Simulation summary

At the LDA level, the Rh-Au compound Rh<sub>3</sub>Au (space group Pm-3m) shows a DOS near E<sub>F</sub> (about ±0.2 eV) of 1.999 states/eV per atom and an average Fermi velocity of 2.844 10⁵ m/s. According to r²SCAN, NiIn2S4 (space group I-4) has a DOS near E<sub>F</sub> (about ±0.2 eV) of 0.264 states/eV per atom, a spin polarization near E<sub>F</sub> of -99.93 % and a largest on-site spin moment of 1.298 Bohr magnetons. According to SCAN, Zr<sub>2</sub>Pt<sub>6</sub>B (zirconium platinum boride) (space group Fm-3m) has a DOS near E<sub>F</sub> (about ±0.2 eV) of 0.997 states/eV per atom. According to PBEsol, the Ag-Co-Sn compound AgCo<sub>2</sub>Sn<sub>4</sub> (space group R-3m) (remark: doubtful) has a DOS near E<sub>F</sub> (about ±0.2 eV) of 0.548 states/eV per atom. At the rVV10 level, the Fe-Ni compound Fe<sub>7</sub>Ni<sub>2</sub> (space group P-3m1) (+3.6% biaxial (0001) strain at constant perpendicular cell length) shows a DOS near E<sub>F</sub> (about ±0.2 eV) of 1.109 states/eV per atom, a spin polarization near E<sub>F</sub> of -68.61 %, a largest on-site spin moment of 2.783 Bohr magnetons, an E<sub>MAE</sub> (easy axis > 0) of -0.021 meV atom⁻¹, a magnetocrystalline anisotropy energy per unit volume (positive values favor an easy axis) of -0.265 MJ/m³ and a M<sub>orb</sub> for the most magnetic atomic species of 0.064 Bohr magnetons. At the GW (G0W0@PBE) level, MgLi3 (space group Pm-3m) shows a DOS near E<sub>F</sub> (about ±0.2 eV) of 0.463 states/eV per atom. According to HSE06, the Ta-Mo-Co compound TaMoCo (space group I4mm) has a DOS near E<sub>F</sub> (about ±0.2 eV) of 0.466 states/eV per atom, a spin polarization near E<sub>F</sub> of 26.99 % and a largest on-site spin moment of 2.046 Bohr magnetons. At the LDA level, the Os-Pt-Ni compound OsPt<sub>6</sub>Ni (space group P4/mmm) shows a DOS near E<sub>F</sub> (about ±0.2 eV) of 1.310 states/eV per atom, a spin polarization near E<sub>F</sub> of -6.57 % and a largest on-site spin moment of 0.271 Bohr magnetons. At the BEEF-vdW level, SiTe (space group P6<sub>3</sub>mc) shows a DOS near E<sub>F</sub> (about ±0.2 eV) of 0.259 states/eV per atom, an average Fermi velocity of 2.562 10⁵ m/s and a relative energy E<sub>rel</sub> (reference: Cmc21 structure) of 438.9 meV atom⁻¹. At the optB88-vdW level, CuAgIrBr<sub>6</sub> (copper silver iridium bromide) (space group R3) shows a DOS near E<sub>F</sub> (about ±0.2 eV) of 0.916 states/eV per atom. According to r²SCAN, the Fe-Rh-Pt compound FeRhPt<sub>4</sub> (space group Amm2) has a DOS near E<sub>F</sub> (about ±0.2 eV) of 0.807 states/eV per atom, a spin polarization near E<sub>F</sub> of -23.40 % and a largest on-site spin moment of 3.453 Bohr magnetons. According to r²SCAN, Hf2FeGe (space group Cmcm) has a DOS near E<sub>F</sub> (about ±0.2 eV) of 0.450 states/eV per atom, a spin polarization near E<sub>F</sub> of -0.89 % and a largest on-site spin moment of 1.490 Bohr magnetons.